{"compound": "amorphous multicomponent oxide with In, Ga and Zn cations in a mole ratio of 2:3:1", "system": "metal atom (of those within 4 Å) whose 1s level changes most at interstitial H (charge +1)", "method": "r2SCAN ΔSCF", "remark": "not checked against measurements; a learned potential made the glass", "1-sigma scatter of the Ga 2p core-electron binding energy shift (ΔCEBE) across 5 sites where the atom concerned is gallium [eV]": 0.27}
{"compound": "amorphous InGaZnO4 of low density (5.24 g/cm³)", "system": "metal with a share of the trapped electrons at an O vacancy holding one H (charge -1; with two electrons trapped on metals)", "method": "HSE06 ΔSCF on r2SCAN geometries", "remark": "not checked against measurements; a learned potential made the glass; some sites may ionize in a larger cell; most sites are probably less stable than at charge +1", "1-sigma scatter of the Ga 2p core-electron binding energy shift (ΔCEBE) across 7 sites where the atom concerned is gallium [eV]": 0.30, "1-sigma scatter of the Zn 2p core-electron binding energy shift (ΔCEBE) across 8 sites where the atom concerned is zinc [eV]": 0.34}
{"compound": "amorphous multicomponent oxide with In, Ga and Zn cations in a mole ratio of 1:3:2", "system": "nearest metal to an H on metal at interstitial H (charge -1)", "method": "HSE06 ΔSCF on r2SCAN geometries", "remark": "not checked against measurements; a learned potential made the glass; some sites include a lasting rearrangement of the glass; most sites probably have a lower form", "1-sigma scatter of the Ga 2p core-electron binding energy shift (ΔCEBE) across 6 sites where the atom concerned is gallium [eV]": 0.30, "1-sigma scatter of the In 3d core-electron binding energy shift (ΔCEBE) across 4 sites where the atom concerned is indium [eV]": 0.40}